| compound | case | theory | remark | ¹⁷O quadrupole coupling constant (C_Q) [MHz] |
|---|---|---|---|---|
| amorphous In-Ga-Zn oxide (In:Ga:Zn = 10:1:1) | O atom (bonded to 3 In at 2.03 to 2.18 Å), defect-free, quenched sample 2 | r²SCAN with semicore states | such values missed their lab check; a learned potential made the glass | 5.67 |